DFT results

crystal, space group, system, measured, functional, remark, result
lead(II) zirconate, Pm-3m, at the lattice parameters of PbTiO3, -, PBE, -, hole effective mass (harmonic mean over directions) 0.404 m_e
CrLa2O6, I-42m, "ε_biax = -1.5% in the (001) plane, all other strains zero", -, PBE, doubtful, hole effective mass (harmonic mean over directions) 2.453 m_e
Al2AsSb, R3m, -, -, PBEsol, -, hole effective mass (harmonic mean over directions) 0.194 m_e; arithmetic mean of the Voigt and Reuss shear moduli 33.12 GPa; modulus of elasticity (Hill average) 84.16 GPa; elastic stiffness coefficient c11 110.3 GPa; elastic stiffness coefficient c12 38.22 GPa
SnSi4Ge5, I-4m2, ε_biax = -1.5% in the (001) plane, -, PBE, -, "hole effective mass (harmonic mean over directions) 0.102 m_e; E_strained − E_unstrained 4.484 meV per atom; average in-plane normal stress (+ tensile, − compressive) -2.019 GPa"
ZnCd2Se3, I-4m2, ε_biax = +3% in the (001) plane, -, PBE, -, "hole effective mass (harmonic mean over directions) 0.174 m_e; E_strained − E_unstrained 6.856 meV per atom; average in-plane normal stress (+ tensile, − compressive) 1.371 GPa"
Zr3HfS8, C2/c, -, -, PBEsol, -, hole effective mass (harmonic mean over directions) 0.306 m_e
Hf2SnBaO6, Amm2, -, -, PBE, doubtful, hole effective mass (harmonic mean over directions) 3.181 m_e
Sr2AlTaO6, P4/mmm, +1.5% biaxial strain in the (001) plane, -, PBE, doubtful, hole effective mass (harmonic mean over directions) 1.454 m_e
cubic perovskite lead metastannate, -, -, -, PBE, doubtful, hole effective mass (harmonic mean over directions) 1.485 m_e
Pb2Cs2Cl3Br3, P-4m2, -, -, PBEsol, -, hole effective mass (harmonic mean over directions) 0.188 m_e
Zn2Mg2S3Se, P3m1, -, -, AM05+U, -, hole effective mass (harmonic mean over directions) 0.477 m_e
anatase titanium(IV) oxide, -, "ε_biax = +2.4% in the (001) plane, all other strains zero", "unstrained TiO2 (anatase, I41/amd): hole mass 0.8 m_e (298 K)", PBEsol, -, "hole effective mass (harmonic mean over directions) 1.416 m_e; E_strained − E_unstrained 18.24 meV per atom; average in-plane normal stress (+ tensile, − compressive) 10.65 GPa"